Simulation summary

With PBEsol, we obtain for a neutral Ni-on-Co antisite (NiCo) in rhombohedral intermetallic Ru₂CoNi₂Al₃ (space group R3m, rhombohedral) (32 atoms per supercell, pure elements as reference) a formation energy E_f of -0.27 eV. With MACE-MPA-0 (machine-learned potential), we obtain for a (100)-oriented surface of tetragonal yttrium scandium antimonide (YScSb) (space group P4/nmm, tetragonal) (thickness t = 4.3 Å) a surface energy σ of 1.01 J m⁻². Calculations on a neutral Mg-on-As antisite (MgAs) in hexagonal MgRh₆SiAs₃ (space group P-6m2, hexagonal) (33 atoms per supercell, pure elements as reference) with PBEsol yield a formation energy E_f of 1.13 eV. Calculations on monoclinic intermetallic Co₂Pt₂Ni₇ (space group C2/m, monoclinic) with HSE06 yield a theoretical band gap of 0.00 eV. With HSE06, we obtain for a neutral native N interstitial (Nᵢ) in hexagonal barium ruthenium nitride (Ba₃RuN₃) (space group P6₃/m, hexagonal) (28 atoms per supercell, pure elements as reference) (remark: doubtful: it includes the strain energy of another functional's geometry) a formation energy E_f of 0.06 eV. Calculations on a film, in (10-10) orientation, of intermetallic IrPt₂ (t_film ≈ 12 Å, surface ∥ parent {211}_cubic, outermost Pt → Ag) with PBEsol yield a work function φ of 4.87 eV. Calculations on tetragonal intermetallic Ir₅Pt (space group P4/mmm, tetragonal) with PET-MAD-S 1.6 (machine-learned potential) yield a wavenumber of the lowest-lying optical phonon at the Brillouin zone centre (negative if imaginary) of 68.00 cm^-1. With mBEEF, we obtain for a (10-10)-oriented surface of hexagonal magnesium scandium boride (MgSc₂B₆) (space group P6/mmm, hexagonal) (thickness t = 9.3 Å) a work function φ of 3.95 eV. Calculations on a (001)-oriented surface of cubic zirconium sulfide (ZrS₂) (space group Fd-3m, cubic) (thickness t = 12.9 Å) with HSE06 yield a surface energy σ of 0.51 J m⁻². Calculations on NbMo3S2Se6 (space group P-6m2) with HSE06+D3(BJ) yield a DOS within ~0.4 eV of EF of 0.158 states/eV per atom. With SG4, we obtain for Sr4BiP2 (space group I-42d) (remark: doubtful: it includes the strain energy of another functional's geometry) a formation energy per atom of -0.90 eV atom⁻¹. Calculations on Ge replacing Si (GeSi) (8-fold site) in tetragonal scandium platinum aluminum silicide (Sc₂Pt₄AlSi₃) (space group P-4m2, tetragonal) (1 out of 12) with PBEsol yield a DOS within ~0.4 eV of EF of 0.516 states/eV per atom. Calculations on Cd replacing Au (CdAu) in cubic intermetallic RhNiAuIn (space group F-43m, cubic) (1 out of 8) with PBEsol yield a DOS within ~0.4 eV of EF of 0.583 states/eV per atom. Calculations on tetragonal intermetallic HfPd₅In₄(101) (space group P4/mmm, tetragonal) (thickness t = 9.7 Å) with r2SCAN+D3(BJ)-ATM+SOC yield a work function φ of 4.50 eV. Calculations on L12 Ag₃In(311) (thickness t = 5.0 Å) with PBEsol yield a surface energy σ of 0.93 J m⁻². Calculations on Hf2Cu2SnSiAsP (space group I212121) with r2SCAN+SOC (remark: doubtful: it includes the strain energy of another functional's geometry) yield an E_mix (ref. Hf₂Cu₂SnSiAs₂ and Hf₂Cu₂SnSiP₂, both P-4m2) of 4.690 meV/atom. With LDA, we obtain for Cd replacing Si (CdSi) (site 5 of 5) in 15R-SiC (1 out of 35) a theoretical widest gap in the density of states around EF of 1.692 eV and a theoretical gap between the highest occupied and lowest unoccupied levels of 0.000 eV. When undoped SiC (15R, R3m) is measured, the band gap is 3.02 eV (0 K). Calculations on a (100)-oriented surface of orthorhombic barium ruthenium germanide (BaRu₂Ge₂) (space group Fddd, orthorhombic) (thickness t = 9.5 Å) with AM05 yield a work function φ of 3.24 eV. With PBEsol, we obtain for a (11-20)-oriented surface of hexagonal niobium chromium gallium carbide (NbCrGaC) (space group P6₃mc, hexagonal) (thickness t = 7.5 Å) a nearest-neighbor distance averaged over all atoms of 2.115 Å, a slab thickness d between the centres of the outermost atoms of 6.054 Å and a smallest interatomic separation of 1.867 Å. Calculations on tetragonal intermetallic TaPd₉InGa (space group I4/mmm, tetragonal) with r²SCAN yield a V/N of 15.2 A^3/atom. Calculations on Hf replacing vanadium (Hf_V) in CsCl-type VRu (1 out of 16) with HSE06 (remark: doubtful: it includes the strain energy of another functional's geometry) yield a substitution energy of -0.64 eV. Calculations on a (11-20)-oriented surface of hexagonal hafnium oxide (Hf₃O) (space group P6₃22, hexagonal) (thickness t = 11.0 Å) with HISS yield a DOS within ~0.2 eV of EF of 0.483 states/eV per atom. Calculations on Pb substituting for Sb in ScTl2SbTe4 (space group P2/m) (1 in 4) with HSE06 yield a theoretical widest gap in the density of states around EF of 0.620 eV and a theoretical gap between the highest occupied and lowest unoccupied levels of 0.000 eV. With rev-vdW-DF2, we obtain for a (010)-oriented surface of monoclinic yttrium zirconium antimonide (Y₅ZrSb₆) (space group C2/m, monoclinic) (thickness t = 12.8 Å) (remark: doubtful: it includes the strain energy of another functional's geometry) a surface energy σ of 1.18 J m⁻². Calculations on a neutral Ir vacancy in Nb3Ru7Ir2 (space group P-4m2) (48-atom cell, from the pure elements) with MACE-MPA-0 (machine-learned potential) yield a formation energy E_f of 3.19 eV. Calculations on the (11-20) surface of MgPbS2 (space group R-3m) (3.9 Å film) with r2SCAN+rVV10 yield a theoretical minimum direct band gap of 3.326 eV. With r²SCAN, we obtain for P substituting for O (next to 1 Cu and 2 W) in CuGaW2O8 (space group C2/c) (1 in 32) a substitution energy of 5.58 eV. Calculations on the (100) surface of YRhPO (space group P4/nmm) (5.9 Å film) with LDA (remark: doubtful) yield a work function φ of 4.14 eV. With PBEsol, we obtain for the (10-10) surface of Ba3FeSb2O6 (space group P-3m1) (5.0 Å film) (remark: not the ground state) a net magnetization of 0.30 μ_B/atom. With PBEsol, we obtain for Co3Cu4Ni (space group Pm) a formation energy per atom of 0.12 eV atom⁻¹. With HSE06, we obtain for the (100) surface of AgHg2AlSe4 (space group I-42m) (12.0 Å film) an ionization potential (IP) of 6.56 eV. With r2SCAN+D3(BJ), we obtain for a neutral Ge vacancy (VGe) (next to 6 Se) in trigonal Sn₂Ge₂S₃Se₅ (space group P3m1, trigonal) (36 atoms per supercell, pure elements as reference) a formation energy E_f of 3.08 eV.